C4 Pt1 Si4 Sn1 in P3m1, (11-20)-plane biaxial strain: +1.5%, cell clamped out of plane | r²SCAN | average DOS within approximately ±0.2 eV of the Fermi level 0.134 states/eV per atom | strain energy per atom 7.927 meV per atom | half-trace of the in-plane stress tensor (compression negative) 6.516 GPa
Al1 Ni1 Ti1 W1 in F-43m | optPBE-vdW | C44 53.06 GPa | ħω_p (directional average) 3.802 eV | direction-averaged resistivity scaling figure of merit (ρ<sub>0λ</sub>) 8.330 10⁻¹⁶ Ω m² | Poisson's ratio (Hill) 0.382 | longitudinal wave speed c<sub>L</sub> in a polycrystal 4.904 km/s | transverse wave speed c<sub>T</sub> in a polycrystalline solid 2.147 km/s
BaSrScAsO6 in F-43m | MACE-MPA-0 (machine-learned potential) | atomic volume 13 Å³/atom
silver aluminum diselenide in P3m1, +0.75% uniaxial strain parallel to [1-100] | HSE06 | cell parameter a 3.741 Å | lattice parameter c 7.136 Å | calculated density 5.651 g/cc | mean nearest-neighbour distance 2.548 Å | shortest bond length from Al to its first coordination sphere 2.516 Å | distance from aluminum to the furthest atom in its first coordination sphere 2.636 Å [experiment: unstrained AgAlSe2 (chalcopyrite, I-42d): density = 5.07 g/cm³ (X-ray)]
Nb3Cu2AuZn6 in Cmmm | MACE-MPA-0 (machine-learned potential) | bulk elastic modulus 138 GPa
S2 Se4 Ti1 Zr2 in P3m1 | rVV10 | atomic volume 24 Å³/atom
Be1 Cd2 Se8 Zn5 in R3m | PBEsol | heat of formation -0.6 eV atom⁻¹
Ga1 Ni1 Ti2 in P4/mmm, same cell size and shape as Sc<sub>2</sub>NiGa | PBEsol+SOC | average DOS within approximately ±0.2 eV of the Fermi level 1.342 states/eV per atom | maximum atom-resolved spin moment 0.350 μB | maximum absolute local orbital moment 0.011 μB
Pt3 Si3 Ti2 Zr1 in P3m1, (0001) plane strained biaxially by -1% | HSE06 | computed minimum direct energy gap 2.224 eV
Al2 Co4 Ga1 Sn1 in Pmmm | LDA+SOC | magnetization M 0.2 μB/atom
Ca5 O6 Sr1 in C2/m | r²SCAN | atomic volume 14 Å³/atom
Br6 Ni1 Sr1 in R-3m, same cell size and shape as RaNiBr<sub>6</sub> | r²SCAN | min. optical phonon freq. at Γ (imag. as negative) -30.76 1/cm
La1 N2 Sb1 Y1 in I4mm | r²SCAN | atomic volume 21 Å³/atom
AlB2-type tungsten diboride | WC | average DOS within approximately ±0.4 eV of the Fermi level 0.432 states/eV per atom
Se5 Ta2 in Cmmm | SCAN+rVV10 | computed bandgap 0.0 eV
As2 Ga2 In1 N1 in Imm2 | r²SCAN | distance from nitrogen to the furthest atom in its first coordination sphere 2.242 Å
In1 O2 P1 S2 in P1 | PBEsol | hole conductivity effective mass (directional harmonic mean) 1.192 m₀ | G<sub>H</sub> 10.56 GPa | aggregate Young's modulus Y (VRH) 26.68 GPa | Poisson's ratio (Hill) 0.264 | longitudinal wave speed c<sub>L</sub> in a polycrystal 3.217 km/s
zinc silicon nitride in R-3m, +1.6% uniaxial strain parallel to [0001] | PBEsol | min. optical phonon freq. at Γ (imag. as negative) 71.42 1/cm | κ<sub>l</sub>,avg (300 K) 10.98 W/mK | κ<sub>L</sub> perpendicular to c at 300 K 14.44 W/mK | direction-averaged lattice contribution to the thermal conductivity at 300 K with every element isotopically pure 11.16 W/mK
Al1 N1 Nb1 Ti1 in P-6m2 | r²SCAN | atomic volume 14 Å³/atom
C2 P2 Ta3 Ti1 in P3m1, same cell size and shape as TiV<sub>3</sub>C<sub>2</sub>P<sub>2</sub> | HSE06 | computed bandgap 0.0 eV
O8 Sn1 Sr1 V2 in P-3m1, (11-20) plane strained biaxially by -4.5% | MACE-MPA-0 (machine-learned potential) | atomic volume 15 Å³/atom
Al1 Ga1 In2 P4 in P-4m2 | r²SCAN | G<sub>H</sub> 42.89 GPa | aggregate Young's modulus Y (VRH) 108.8 GPa | C11 144.2 GPa | C12 31.42 GPa | C13 59.09 GPa
Ga1 Ir1 Ru1 V1 in F-43m | MACE-MPA-0 (machine-learned potential) | longitudinal wave speed c<sub>L</sub> in a polycrystal 5.269 km/s | transverse wave speed c<sub>T</sub> in a polycrystalline solid 2.503 km/s | Debye temperature derived from elastic moduli 350.1 K
Al1 Ir1 Ru1 Ta1 in Pmmm | vdW-DF-cx | atomic volume 15 Å³/atom